DFT results

According to GGA-PBEsol, Mg-Zr co-doped wurtzite AlN with 8.33% Mg and 8.33% Zr on the cation sites ((0001) film at +1% biaxial strain, one quasi-random Al40Mg4Zr4N48 cell) (remark: not checked against measurements) has a clamped static relative permittivity perpendicular to the c axis of 9.30 and a static dielectric constant along c at fixed strain of 12.41.

At the GGA-PBEsol level, In-doped wurtzite AlN with In on 16.7% of cation sites ((0001) film at -2% biaxial strain, one quasi-random Al40In8N48 cell) (remark: not checked against measurements) shows a clamped static relative permittivity perpendicular to the c axis of 8.62 and a static dielectric constant along c at fixed strain of 10.03.

At the r2SCAN+rVV10 level, wurtzite AlN with Ca on 8.33% of the cation sites and Ti on 8.33% of the cation sites ((0001) film at +3% biaxial strain, one quasi-random Al40Ca4Ti4N48 cell) (remark: not checked against measurements) shows a clamped static relative permittivity perpendicular to the c axis of 9.64 and a static dielectric constant along c at fixed strain of 12.28.

According to LDA, wurtzite AlN with Sc on 41.7% of the cation sites (stress-free, one quasi-random Al28Sc20N48 cell) has a clamped static relative permittivity perpendicular to the c axis of 10.18 and a static dielectric constant along c at fixed strain of 15.74.

According to LDA, wurtzite BeO with Zn on 50% of the cation sites (stress-free, one quasi-random Be24Zn24O48 cell) (remark: not checked against measurements) has a clamped static relative permittivity perpendicular to the c axis of 8.43, a static dielectric constant along c at fixed strain of 9.17, an optical dielectric constant normal to the c-axis of 3.78 and an extraordinary component of the high-frequency dielectric tensor, E ∥ c of 3.87.

At the r²SCAN level, Y-doped wurtzite AlN with Y on 16.7% of cation sites ((0001) film at -1% biaxial strain, one quasi-random Al40Y8N48 cell) (remark: not checked against measurements) shows a clamped static relative permittivity perpendicular to the c axis of 9.06 and a static dielectric constant along c at fixed strain of 11.11.

At the r²SCAN level, GaN (wurtzite, P6_3mc) ((0001) film at -3% biaxial strain) (remark: not checked against measurements) shows a clamped static relative permittivity perpendicular to the c axis of 8.88 and a static dielectric constant along c at fixed strain of 10.28.

At the GGA-PBEsol level, ZnO (wurtzite), La content 8.33% of cation sites, compensating cation vacancies 4.17% of cation sites (stress-free, one quasi-random Zn42La4O48 cell) (remark: not checked against measurements) shows a clamped static relative permittivity perpendicular to the c axis of 12.76 and a static dielectric constant along c at fixed strain of 11.98.

According to LDA, Li-Ta co-doped wurtzite AlN with 4.17% Li and 4.17% Ta on the cation sites (stress-free, one quasi-random Al44Li2Ta2N48 cell) has a clamped static relative permittivity perpendicular to the c axis of 8.55 and a static dielectric constant along c at fixed strain of 10.81.

At the GGA-PBEsol level, Be-doped wurtzite ZnO with Be on 25% of cation sites ((0001) film at -1% biaxial strain, one quasi-random Zn36Be12O48 cell) (remark: not checked against measurements) shows a clamped static relative permittivity perpendicular to the c axis of 9.00 and a static dielectric constant along c at fixed strain of 10.30.

According to LDA, Sr-Ge co-doped wurtzite GaN with 8.33% Sr and 8.33% Ge on the cation sites (stress-free, one quasi-random Ga40Sr4Ge4N48 cell) (remark: not checked against measurements; the atoms moved further after the cell was relaxed, which leaves some stress) has a clamped static relative permittivity perpendicular to the c axis of 10.72 and a static dielectric constant along c at fixed strain of 13.49.

At the GGA-PBEsol level, Li-Nb co-doped wurtzite GaN with 4.17% Li and 4.17% Nb on the cation sites (stress-free, one quasi-random Ga44Li2Nb2N48 cell) (remark: not checked against measurements) shows a clamped static relative permittivity perpendicular to the c axis of 10.83 and a static dielectric constant along c at fixed strain of 12.38.

At the r2SCAN+rVV10 level, Mg-Si co-doped wurtzite GaN with 16.7% Mg and 16.7% Si on the cation sites ((0001) film at +2% biaxial strain, one quasi-random Ga32Mg8Si8N48 cell) (remark: not checked against measurements) shows a clamped static relative permittivity perpendicular to the c axis of 10.21 and a static dielectric constant along c at fixed strain of 10.72.

At the HSE level, O-doped wurtzite Al0.75Sc0.25N with O on 12.5% of anion sites and charge-compensating vacancies on 4.17% of cation sites (stress-free, one quasi-random Al34Sc12N42O6 cell) shows a clamped static relative permittivity perpendicular to the c axis of 8.56 and a static dielectric constant along c at fixed strain of 11.48.

At the HSE level, Zn-Hf co-doped wurtzite AlN with 12.5% Zn and 12.5% Hf on the cation sites (stress-free, one quasi-random Al36Zn6Hf6N48 cell) shows a clamped static relative permittivity perpendicular to the c axis of 8.93 and a static dielectric constant along c at fixed strain of 13.09.

According to LDA, Ga-doped wurtzite Al0.67Sc0.33N with Ga on 16.7% of cation sites ((0001) film at -1% biaxial strain, one quasi-random Al24Sc16Ga8N48 cell) (remark: not checked against measurements) has a clamped static relative permittivity perpendicular to the c axis of 9.98 and a static dielectric constant along c at fixed strain of 12.87.

According to r2SCAN+rVV10, wurtzite AlN with Mg on 18.8% of the cation sites and compensating vacancies on 6.25% of the N sites (stress-free, one quasi-random Al39Mg9N45 cell) has a clamped static relative permittivity perpendicular to the c axis of 8.02 and a static dielectric constant along c at fixed strain of 10.01.

According to r2SCAN+rVV10, O-doped wurtzite Ga0.75Sc0.25N with O on 6.25% of anion sites and charge-compensating vacancies on 2.08% of cation sites (stress-free, one quasi-random Ga35Sc12N45O3 cell) (remark: not checked against measurements) has a clamped static relative permittivity perpendicular to the c axis of 10.14 and a static dielectric constant along c at fixed strain of 12.74.

At the r2SCAN+rVV10 level, Y-doped wurtzite GaN with Y on 8.33% of cation sites ((0001) film at 0% biaxial strain, one quasi-random Ga44Y4N48 cell) (remark: not checked against measurements) shows a clamped static relative permittivity perpendicular to the c axis of 10.12 and a static dielectric constant along c at fixed strain of 11.57.

At the LDA level, wurtzite GaN with Ca on 16.7% of the cation sites and Nb on 8.33% of the cation sites (stress-free, one quasi-random Ga36Ca8Nb4N48 cell) (remark: not checked against measurements) shows a clamped static relative permittivity perpendicular to the c axis of 11.67 and a static dielectric constant along c at fixed strain of 13.18.

At the LDA level, Al0.75Sc0.25N (wurtzite, anion-site occupancy: C 2.08%, O 2.08%) (stress-free, one quasi-random Al36Sc12CN46O cell) shows a clamped static relative permittivity perpendicular to the c axis of 9.42 and a static dielectric constant along c at fixed strain of 13.59.

At the r2SCAN+rVV10 level, Sc-doped wurtzite GaN with Sc on 8.33% of cation sites ((0001) film at -2% biaxial strain, one quasi-random Ga44Sc4N48 cell) (remark: not checked against measurements) shows a clamped static relative permittivity perpendicular to the c axis of 9.40 and a static dielectric constant along c at fixed strain of 10.70.

At the r2SCAN+rVV10 level, Y-doped wurtzite GaN with Y on 4.17% of cation sites (stress-free, one quasi-random Ga46Y2N48 cell) (remark: not checked against measurements) shows a clamped static relative permittivity perpendicular to the c axis of 9.84 and a static dielectric constant along c at fixed strain of 10.96.

According to GGA-PBEsol, Al0.75Sc0.25N in the wurtzite structure with 2.08% of its cations and 2.08% of its nitrogen atoms removed to form compensating vacancies (stress-free, one quasi-random Al35Sc12N47 cell) has a clamped static relative permittivity perpendicular to the c axis of 9.73 and a static dielectric constant along c at fixed strain of 14.07.

According to LDA, Zn-Hf co-doped wurtzite AlN with 16.7% Zn and 16.7% Hf on the cation sites ((0001) film at -1% biaxial strain, one quasi-random Al32Zn8Hf8N48 cell) (remark: not checked against measurements) has a clamped static relative permittivity perpendicular to the c axis of 9.78 and a static dielectric constant along c at fixed strain of 13.08.

According to r²SCAN, wurtzite AlN with Lu on 4.17% of the cation sites (stress-free, one quasi-random Al46Lu2N48 cell) has a clamped static relative permittivity perpendicular to the c axis of 8.00 and a static dielectric constant along c at fixed strain of 9.50.

According to r²SCAN, Sc-doped wurtzite GaN with Sc on 25% of cation sites ((0001) film at +3% biaxial strain, one quasi-random Ga36Sc12N48 cell) (remark: not checked against measurements) has a clamped static relative permittivity perpendicular to the c axis of 11.35 and a static dielectric constant along c at fixed strain of 14.39.

According to HSE, Li-Hf co-doped wurtzite GaN with 8.33% Li and 16.7% Hf on the cation sites (stress-free, one quasi-random Ga36Hf8Li4N48 cell) (remark: not checked against measurements) has a clamped static relative permittivity perpendicular to the c axis of 10.14 and a static dielectric constant along c at fixed strain of 12.07.

At the r2SCAN+rVV10 level, Sr-Si co-doped wurtzite AlN with 8.33% Sr and 8.33% Si on the cation sites (stress-free, one quasi-random Al40Sr4Si4N48 cell) shows a clamped static relative permittivity perpendicular to the c axis of 8.74 and a static dielectric constant along c at fixed strain of 10.84.

According to r²SCAN, La-doped wurtzite AlN with La on 33.3% of cation sites ((0001) film at -2% biaxial strain, one quasi-random Al32La16N48 cell) (remark: not checked against measurements) has a clamped static relative permittivity perpendicular to the c axis of 15.64 and a static dielectric constant along c at fixed strain of 17.81.

At the HSE level, Mg-W co-doped wurtzite AlN with 12.5% Mg and 4.17% W on the cation sites (stress-free, one quasi-random Al40Mg6W2N48 cell) shows a clamped static relative permittivity perpendicular to the c axis of 8.47 and a static dielectric constant along c at fixed strain of 10.73.

According to r²SCAN, In-doped wurtzite Al0.67Sc0.33N with In on 12.5% of cation sites (stress-free, one quasi-random Al26Sc16In6N48 cell) has a clamped static relative permittivity perpendicular to the c axis of 9.88 and a static dielectric constant along c at fixed strain of 13.23.